Calculated properties

crystal  system  functional  remark  separation between the molybdenum atom and each of its 4 nearest carbon atoms [Å]  Mo–C stretching force constant for the 4 nearest C neighbors [eV/Å²]
3C-SiC  molybdenum-on-silicon substitution, charge q = 0, 2S = 2  PBEsol  from a small supercell, whose images affect the defect strongly  2.01  11.6